First-principles data

orthorhombic SrAs (space group Immm, no. 71), neutral interstitial As (As_i), 32-atom supercell by HSE06 => calculated widest gap near the Fermi level 0.262 eV, calculated gap between filled and empty levels 0.000 eV
rhombohedral LaNa2KI6 (space group R3, no. 146) by optPBE-vdW => formation energy -1.74 eV/atom
CuGa2AsSe2 (space group Cmc21), (110) surface, 11.9 Å film by r2SCAN => ionization energy 4.85 eV
trigonal ordered HfSnS1.5Se2.5 (space group P3m1, no. 156), neutral Sn-on-Hf antisite defect (SnHf) (site 1 of 2), 36-atom supercell by r2SCAN+D3(BJ) => mean outward shift of the defect site's first shell of neighbours 0.037 Å, largest shift of a host atom 0.089 Å
tetragonal SnZn2AuSr (space group I4mm, no. 107) by r2SCAN => density of states within about 0.4 eV of the Fermi level 0.346 states/eV per atom
Ag2CuAlSe4 (space group I-4), neutral O interstitial, 32-atom cell, from the pure elements by HSE06 (remark: doubtful: it includes the strain energy of another functional's geometry) => formation energy -0.97 eV
MnCuGa, (11-20) film, about 8 Å thick, with Ni for the outermost Cu by HSE06 => net magnetic moment 1.46 μB/atom
HfPd2Au6 (space group C2/m), (001) surface, 12.3 Å film by PBEsol => surface energy 1.28 J/m2
Au2Al, (110) film, about 10 Å thick, with Hg for the outermost Au by HSE12s (remark: doubtful) => density of states within about 0.2 eV of the Fermi level 0.218 states/eV per atom
cubic Co7Zr4Ge6 (space group Im-3m, no. 229) by MS2 => density of states within about 0.4 eV of the Fermi level 0.578 states/eV per atom
monoclinic Zr2ScMg3 (space group C2/m, no. 12), neutral Mg vacancy defect (VMg) (next to 6 Mg, 4 Sc and 2 Zr), 36-atom supercell by HSE06 => density of states within about 0.4 eV of the Fermi level 0.762 states/eV per atom
tetragonal TiZrSi (100) surface (space group P4/nmm, no. 129), thickness t = 7.5 Å by r2SCAN => work function 3.77 eV